Calculated properties

Crystal & Case & Method & Shortest bond from adsorbate Mo to surface W [Å] \\
\hline
adsorbed MoOCl4 on bare W(110) & coverage 0.88 per nm², reacted: split into MoCl2 (on W), O (on W) and 2 × Cl (on W), 1 Mo-O and 2 Mo-Cl bonds opened & vdW-DF2 & 2.51 \\